Computed values

Formula & Space group & Case & Functional & Remark & Result \\
\hline
Ta$_{3}$Ti$_{2}$C$_{5}$ & R$\bar{3}$m & - & DFT-PBEsol & - & density of states within about 0.4 eV of the Fermi level 0.292 states/eV per atom \\
LaAuAs & P63/mmc & (11-20) surface, 6.6 Å film & DFT-HSE06 & - & density of states within about 0.2 eV of the Fermi level 0.475 states/eV per atom \\
Hf2Zr2Ni3As8 & P-4m2 & Pb substituting for As (site 4 of 4), 6.25% Pb & DFT-r2SCAN & - & lattice constant a 3.867 Å; lattice constant c 17.33 Å; mean distance from the doped site to its 4 nearest neighbours 2.567 Å; change in volume per atom 2.361 % \\
Rh$_{2}$AgZn$_{3}$ & P4/mmm & - & r²SCAN+SOC & - & formation energy -0.3 eV per atom \\
Ba$_{2}$Sr$_{2}$Ge$_{2}$AsSe$_{7}$ & P1 & far configuration & SevenNet-l3i5 (machine-learned potential) & - & interaction energy of the pair (negative for attraction) -0.184 eV \\
HfPdGa$_{2}$ (100) & Pnma & slab thickness = 6.5 Å & DFT-r2SCAN & - & surface energy 1.7 J/m² \\
CuInGa4Se8 & P-42m & As substituting for Se (next to 1 Cu and 2 Ga), 1 in 16 & r²SCAN+rVV10 & doubtful & net spin moment of the cell 0.333 μB; largest spin moment on one atom 0.116 μB \\
Mo2Rh5Co & Amm2 & - & DFT-r2SCAN & - & density of states within about 0.4 eV of the Fermi level 0.683 states/eV per atom; spin polarisation near the Fermi level 1.02 %; largest spin moment on one atom 1.753 μB \\
NbNiPt & Pmmn & - & SevenNet-l3i5 (machine-learned potential) & - & volume 15 Å³ per atom \\
ZrTe$_{2}$S$_{6}$ & C2/m & Ga-for-Te substitution, substituted fraction x = 1/6 & r²SCAN+D3(BJ) & - & lattice constant a 12.00 Å; lattice constant b 3.690 Å; lattice constant c 10.52 Å; mean distance from the doped site to its 6 nearest neighbours 2.495 Å; change in volume per atom -2.857 % \\
Sr$_{2}$Ir$_{3}$Rh & R$\bar{3}$m & Na-for-Sr substitution, substituted fraction x = 1/8 & DFT-HSE06 & - & density of states within about 0.4 eV of the Fermi level 0.477 states/eV per atom \\
Rb$_{2}$CuAuCl$_{2}$Br$_{4}$ (100) & I4/mmm & slab thickness = 11.1 Å & HISS & - & ionization potential 6.9 eV \\
YbNi$_{4}$As$_{2}$ (001) & P4$_{2}$/mnm & slab thickness = 9.2 Å & r²SCAN+rVV10 & - & density of states within about 0.2 eV of the Fermi level 1.257 states/eV per atom \\
La$_{2}$AlSi (100) & P2$_{1}$/m & slab thickness = 11.7 Å & HISS & - & work function 3.6 eV \\
Cs$_{3}$Ag$_{3}$P$_{2}$ & R$\bar{3}$m & Cd-for-Ag substitution, substituted fraction x = 1/12 & DFT-r2SCAN & - & calculated widest gap near the Fermi level 1.638 eV; calculated gap between filled and empty levels 0.000 eV \\
L12 Ni$_{3}$Ge & Pm$\bar{3}$m & Zn-for-Ge substitution, substituted fraction x = 1/8 & HSE12s & - & density of states within about 0.4 eV of the Fermi level 0.472 states/eV per atom \\